{"formula": "α-cristobalite SiO2(101) with 4.9 single silanols per nm²", "case": "reaction O-Zr(NEtMe)3* + H2S → O-Zr(NEtMe)2(SH)* + HNEtMe (co-reactant's ligand exchange; following O-H* + Zr(NEtMe)4 → O-Zr(NEtMe)3* + HNEtMe; the grafted Zr is bonded to one O and one OH of the surface), 1.63 nm² cell", "xc": "r²SCAN+rVV10", "position of the slab's highest filled level on the vacuum scale prior to the reaction step [eV]": -4.76, "E_LUMO − E_vac of the slab before reaction [eV]": -1.18, "slab HOMO energy vs. vacuum after reaction (any gas-phase product removed) [eV]": -5.44, "vacuum-referenced LUMO level of the slab after the step and desorption of any gaseous product [eV]": -1.90}
{"formula": "(0001) face of β-Si3N4 bearing 6.0 NH2 and 6.0 NH per 100 Å²", "case": "reaction Ga-N-H* + SiH2I2 → Ga-N-SiH2I* + HI (next cycle's ligand exchange; following N-H* + GaMe3 → N-GaMe2* + CH4 and then N-GaMe2* + NH3 → N-GaMe(NH2)* + CH4 and then N-GaMe(NH2)* + NH3 → N-Ga(NH2)2* + CH4; the grafted Ga is bonded to one N and one NH2 of the surface), 1.50 nm² surface cell", "xc": "r²SCAN+rVV10", "position of the slab's highest filled level on the vacuum scale prior to the reaction step [eV]": -4.48, "E_LUMO − E_vac of the slab before reaction [eV]": -0.73, "slab HOMO energy vs. vacuum after reaction (any gas-phase product removed) [eV]": -4.85, "vacuum-referenced LUMO level of the slab after the step and desorption of any gaseous product [eV]": -1.01}
{"formula": "Ge(100)-2×1 with the dangling bond of every dimer atom saturated by one F", "case": "etch step (*Ge)2GeF2 + H(g) → (*Ge)GeHF2 + *Ge• (H• breaking the Ge-Ge back bond; once the site has reacted with 1 F2), 1.28 nm² supercell", "xc": "r²SCAN+rVV10", "remark": "its k-points omit Γ, so the gap may be too wide", "vacuum-referenced highest occupied eigenvalue of the slab prior to the step [eV]": -7.32, "vacuum-aligned LUMO level of the starting slab [eV]": -5.96}
{"formula": "Si0.5Ge0.5(100)-(2×1), with one H on each dimer atom", "case": "etch step (*Ge)2(*SiH)Ge• + Br2(g) → (*Ge)2(*SiH)GeBr + Br(g) (the dangling bond taking Br from Br2), 1.22 nm² cell", "xc": "r²SCAN+rVV10", "remark": "its k-points omit Γ, so the gap may be too wide; one random arrangement of the alloy", "vacuum-referenced highest occupied eigenvalue of the slab prior to the step [eV]": -4.99, "vacuum-aligned LUMO level of the starting slab [eV]": -4.10}